Simulation summary

amorphous InGaZnO4 cooled from the melt at 3 K/ps, Zn atom (bonded to 4 O; 2.43 Å from the defect) at interstitial H (charge -1; as H on metal; nearest metals Ga at 1.6 Å, Zn at 2.0 Å, Zn at 2.4 Å, Ga at 3.1 Å and Zn at 3.1 Å)
functional: HSE06 on r²SCAN geometries
remark: such values missed their lab check; a learned potential made the glass; usually not the lowest form at this charge
⁶⁷Zn NMR quadrupolar coupling parameter C_Q: 21.8 MHz